According to r²SCAN, Al diffusion along the coincidence interface of Cu(111) with Ta-terminated trigonal Ta2N(0001) (13:9 surface unit cells, twist angle 13.9°, in-plane strain in Ta2N of -1.2% and -1.2%) (remark: this method missed its lab check; an idealized interface) has a migration barrier of the pair of substitutional Al and a vacancy on Cu sites (along [-101]) of 1.31 eV and a migration barrier of the pair of substitutional Al and a vacancy on Cu sites (along [1-21]) of 1.31 eV.